With LDA, we obtain for BeSnAs₂ (R3m) a lowest optical-branch frequency at the BZ center (negative for an imaginary mode) of 57.03 cm⁻¹.

Calculations on HfZr3O8 (Immm) with PET-OMAD-S (machine-learned potential) yield an average volume per atom of 12.6 Å³ per atom.

Calculations on the (001) Ni₃Sn₂Sb₂ surface (C2/m) (film 10.4 angstroms in thickness) with PBE yield an E_surf of 0.67 J/m2.

Calculations on the (11-20) surface of CuPt-ordered GaAlAs2 (R3m) (12.0 Å film) with HSE06@PBE yield a calculated direct band gap of 1.927 eV.

With LDA, we obtain for Pb₃ZrTi₂O₉ (Cm) a lattice parameter a of 9.914 Å, a lattice parameter b of 5.568 Å and a lattice constant c of 6.895 Å.

With LDA, we obtain for TiSnSe₄ (P2/m) a formation energy from the elements of -0.72 eV per atom.

With WC, we obtain for the (11-20) CdZnS₂ surface (P3m1) (film 7.9 angstroms in thickness) (remark: doubtful: it includes the strain energy of another functional's geometry) an E_surf of 0.35 J/m2.

With revPBE, we obtain for the (001) rock salt thallium iodide surface (film 7.1 angstroms in thickness) a VBM depth below vacuum of 5.45 eV. Experimentally, TlI (Cmcm) has an ionisation energy of 5.6 eV (p-type).

Calculations on the (11-20) ilmenite-type lithium niobate surface (film 10.4 angstroms in thickness) with SevenNet-l3i5 (machine-learned potential) yield an E_surf of 0.80 J/m2.

With PET-OMat-S (machine-learned potential), we obtain for RuNiAl₃ (I4mm) (remark: without LO-TO splitting) a highest optical phonon frequency at Γ of 419 cm⁻¹.

With r2SCAN+rVV10, we obtain for an isolated sheet of SnBiSbSe₄ (R3m) (thickness of 2 layers) (remark: doubtful) a VBM depth below vacuum of 5.53 eV.

With HSE06, we obtain for an isolated sheet of MoW₂Se₃Te₃ (remark: doubtful) a VBM depth below vacuum of 5.72 eV.

With PET-OMAD-S (machine-learned potential), we obtain for TaMo3N4 (P-3m1) an elastic stiffness coefficient c44 of 224.9 GPa, a Poisson's ratio (Voigt–Reuss–Hill average) of 0.254, a polycrystalline longitudinal sound velocity of 7.455 km/s, a transverse acoustic velocity vT in polycrystalline form of 4.281 km/s and a Debye temperature (elastic) of 657.0 K.

Calculations on the (001) surface of Ti2NbN3 (I4/mmm) (12.8 Å film) with PBEsol yield an E_surf of 1.63 J/m2.

Calculations on a sheet of WSSe (R3m) (4 layers) with r2SCAN (remark: doubtful) yield a VBM depth below vacuum of 5.79 eV.

With HSE06, we obtain for Te substituting for Se (site 2 of 3) in W2SSe3 (P3m1) (1 in 12) a calculated largest gap near EF of 1.201 eV and a calculated HOMO-LUMO gap of 1.201 eV.

Calculations on a neutral S-on-Mo antisite (site 2 of 2) in TaWMo₂S₈ (Pmm2) (supercell size: 24 atoms) with PBE+D3(BJ) yield an electronic density of states near the Fermi level (within about 0.4 eV) of 0.369 states/eV per atom.

Calculations on a (110) film of NiZn (about 8 Å thick) with PBE yield a lattice parameter a of 3.280 Å, a lattice parameter b of 3.842 Å, an average nearest-neighbor distance of 2.489 Å and an out-of-plane distance between the outermost atoms of 5.954 Å.

Calculations on the (010) TiGeO₄ surface (Cmmm) (film 9.6 angstroms in thickness) with PBEsol yield an E_surf of 1.14 J/m2.

Calculations on a B dopant on an Al site (site 3 of 3) in CoAg₂Al₃ (P3m1) (on 1 of 12 sublattice sites) with SCAN yield an electronic density of states near the Fermi level (within about 0.4 eV) of 0.384 states/eV per atom, a spin polarization around the Fermi energy of -20.07 %, a net spin magnetization integrated over the cell of 3.301 μ_B and a maximum local spin moment of 0.941 μ_B.

With PBEsol, we obtain for the (111) face-centered cubic nickel surface (film 4.0 angstroms in thickness) an E_surf of 2.27 J/m2. Measurements on Ni (Fm-3m) find a mean surface energy of 2.28 J/m² (solid-vapor surface).

Calculations on RuNiGe₂ (P4/mmm) with PBE yield an average volume per atom of 13.8 Å³ per atom.

With PET-OMat-S (machine-learned potential), we obtain for a neutral Y-on-Sc antisite (site 1 of 3) in YSc₃AlN₅ (Cm) (supercell size: 30 atoms, reference: pure elements) an E_f of 0.91 eV.

With PBE, we obtain for L12 Pd₃Fe (Pm-3m) an electronic density of states near the Fermi level (within about 0.2 eV) of 0.804 states/eV per atom, a Fermi-surface average of vF of 3.160 10⁵ m/s, a spin polarization around the Fermi energy of -43.90 % and a maximum local spin moment of 3.180 μ_B. Experimentally, Pd3Fe (Pm-3m) has an ordered moment of 2.72 μB (Cu3Au type, for Fe, ordered state).